LDA gives Hf (P6/mmm) a θD^el of 253.7 K. When Hf (P63/mmc) is measured, the Debye temperature is 254 K.

PBEsol predicts that Mg6LuSc (P-6m2) has a formation energy of -0.02 eV per atom.

PBEsol predicts that Ni₅CoSi₂Ge (#38) (on the lattice of Pd5CoSi2Ge) has a density of states within about 0.2 eV of the Fermi energy of 0.672 states/eV per atom.

r²SCAN gives ordered Cd₀.₅Hg₀.₅Te (#123) (+1.5% uniaxial strain along [001], other dimensions held) a density of states within about 0.2 eV of the Fermi energy of 0.425 states/eV per atom.